First-principles data

* cubic silicon in Fd-3m, cleavage along the (310) plane, cut within an atomic layer, leaving some of its atoms on each side: DFT-r2SCAN (remark: this cut was chosen for its relaxed work, and a flat one may break fewer bonds; on a k-mesh that may miss the band edges) calculated E_g with the two halves rigidly pulled apart by 1.05 Å 0.00 eV, calculated E_g with the two halves rigidly pulled apart by 1.4 Å 0.00 eV, calculated E_g with the two halves rigidly pulled apart by 1.9 Å 0.00 eV, calculated E_g with the two halves rigidly pulled apart by 2.6 Å 0.00 eV, calculated E_g with the two halves rigidly pulled apart by 3.6 Å 0.00 eV
* hexagonal chromium disilicide in P6_222, C40 structure, uniaxial tension along [10-10], all other stress components relaxed: DFT-r2SCAN (remark: on a k-mesh that may miss the band edges) calculated E_gap (tensile strain = 0%) 0.57 eV, calculated E_gap (tensile strain = 1%) 0.56 eV, calculated E_gap (tensile strain = 2.5%) 0.54 eV, calculated E_gap (tensile strain = 5%) 0.50 eV, calculated E_gap (tensile strain = 7.5%) 0.45 eV, calculated E_gap (tensile strain = 10%) 0.40 eV
* Si2N2O in Cmc21, sinoite structure, axes c < b < a, in tension along [100], other stresses relaxed: DFT-r2SCAN (remark: on a k-mesh that may miss the band edges) calculated E_gap (tensile strain = 12.5%) 3.88 eV, calculated E_gap (tensile strain = 15%) 3.43 eV, calculated E_gap (tensile strain = 17.5%) 2.99 eV, calculated E_gap (tensile strain = 20%) 2.56 eV, calculated E_gap (tensile strain = 22.5%) 2.13 eV, calculated E_gap (tensile strain = 25%) 1.76 eV
* GaSb in F-43m, in shear on (110) along [1-10], other stresses relaxed: DFT-r2SCAN (remark: on a k-mesh that may miss the band edges) calculated band gap at 38.5% shear strain 0.00 eV
* cubic indium(III) arsenide in F-43m, shear plane (111), shear direction [11-2], constant isotropic confining pressure 8 GPa, all other stresses relaxed, stress and strain zeroed after pressurization: HSE06 on r2SCAN geometries (remark: on a coarse k-mesh that may miss the band edges) band gap at the r2SCAN maximum stress 0.23 eV
* tetragonal diplatinum silicide in I4/mmm, freestanding nanowire (growth direction [100], diameter 0.63 nm), Pt5Si3 per period, 8 atoms in total: PBEsol on rescaled r2SCAN geometries (remark: partly reconstructed from the ideal cut) calculated bandgap 0.04 eV
* tetragonal magnesium fluoride in P4_2/mnm, rutile-type, (010)[001] shear, all other stress components relaxed: HSE06 on r2SCAN geometries (remark: on a coarse k-mesh that may miss the band edges) band gap at the r2SCAN maximum stress 8.47 eV
* indium(III) phosphide in F-43m, ordered alloy with Bi substituting for 1 of 8 P atoms, F-43m In8P7Bi cell, zero net charge, [111] tensile loading, transverse and shear stresses relaxed: DFT-r2SCAN (remark: on a k-mesh that may miss the band edges) calculated band gap at 0% tensile strain (highest occupied to lowest unoccupied level, zero if the solute adds carriers) 0.21 eV, calculated band gap at 1% tensile strain (highest occupied to lowest unoccupied level, zero if the solute adds carriers) 0.16 eV, calculated band gap at 2.5% tensile strain (highest occupied to lowest unoccupied level, zero if the solute adds carriers) 0.07 eV, calculated band gap at 5% tensile strain (highest occupied to lowest unoccupied level, zero if the solute adds carriers) 0.00 eV, calculated band gap at 7.5% tensile strain (highest occupied to lowest unoccupied level, zero if the solute adds carriers) 0.00 eV, calculated band gap at 10% tensile strain (highest occupied to lowest unoccupied level, zero if the solute adds carriers) 0.00 eV
* tetragonal silicon dioxide in P4_12_12, α-cristobalite, shear on (001) along [010], other stresses relaxed: DFT-r2SCAN (remark: on a k-mesh that may miss the band edges) calculated band gap at 0% shear strain 6.36 eV, calculated band gap at 1.4% shear strain 6.35 eV, calculated band gap at 2.4% shear strain 6.34 eV, calculated band gap at 3% shear strain 6.34 eV, calculated band gap at 3.5% shear strain 6.33 eV, calculated band gap at 4.4% shear strain 6.31 eV
* AlN in F-43m, in tension along [100], other stresses relaxed: HSE06 on r2SCAN geometries (remark: past the first instability in r2SCAN; on a coarse k-mesh that may miss the band edges) band gap at the r2SCAN maximum stress 0.00 eV
* cubic table salt in Fm-3m, fully relaxed (001)[110] shear deformation: DFT-r2SCAN (remark: on a k-mesh that may miss the band edges) calculated band gap at 17.5% shear strain 5.54 eV, calculated band gap at 21% shear strain 5.44 eV, calculated band gap at 24.5% shear strain 5.35 eV, calculated band gap at 28% shear strain 5.27 eV, calculated band gap at 31.5% shear strain 5.20 eV, calculated band gap at 35% shear strain 5.14 eV
* gallium(III) arsenide in F-43m, ordered alloy with Bi substituting for 1 of 8 As atoms, F-43m Ga8As7Bi cell, zero net charge, [111] tensile loading, transverse and shear stresses relaxed: HSE06 on r2SCAN geometries (remark: on a coarse k-mesh that may miss the band edges) HOMO–LUMO gap at the maximum r2SCAN stress (zero if the dopant introduces carriers) 0.00 eV
* orthorhombic platinum silicide in Pnma, freestanding nanowire (growth direction [001], diameter 0.95 nm), Pt14Si14 per period, 28 atoms in total: PBEsol on rescaled r2SCAN geometries (remark: partly reconstructed from the ideal cut) calculated bandgap 0.05 eV [expt.: undoped PtSi (B31, Pnma): band gap 0 eV (a metal, no gap)]
* cubic boron arsenide in F-43m, relaxed shear on the (111) plane in the [11-2] direction at a fixed hydrostatic pressure of −2 GPa, stress and strain measured from equilibrium at that pressure: DFT-r2SCAN (remark: on a k-mesh that may miss the band edges) calculated band gap at 38.5% shear strain 0.00 eV, calculated band gap at 42% shear strain 0.00 eV, calculated band gap at 45.5% shear strain 0.00 eV